| Formula | Symmetry | Case | Method | Calculated band gap Eg [eV] |
|---|---|---|---|---|
| LaRhAl₂ | Cmcm | (001)-oriented surface, film thickness 10.9 Å | r2SCAN+SOC | 0.00 |
| Zr₆SnBi₂ | P6̄2m | (101̄0)-oriented surface, film thickness 13.3 Å | HSE06 hybrid DFT | 0.00 |
| SrRu₂Ge₂ | Fddd | (010)-oriented surface, film thickness 7.8 Å | DFT (PBEsol) | 0.00 |
| Ga4NPAs2 | I-42m | (100) surface, 13.3 Å film | HISS | 0.69 |
| TaMoRuCo₄Rh | Amm2 | - | HISS+SOC | 0.00 |
| LaZr2Sn | Cmcm | (001) surface, 6.6 Å film | HISS | 0.00 |
| ullmannite-type IrBiSe | - | - | HSEsol | 1.19 |
| TiRuRhIn | F4̄3m | (110)-oriented surface, film thickness 6.6 Å | HISS | 0.00 |